| formula | symmetry | system | method | remark | average C–Si bond length (3 bonds of the defect C, 64-site supercell, single k-point) [angstrom] |
|---|---|---|---|---|---|
| diamond cubic Si | Fd-3m | C on Si's site next to a vacancy of Si, charge -2, C1 but nearly Cs symmetry | HSE06 at r²SCAN's lattice | the ground state's spin is unsure | 1.872 |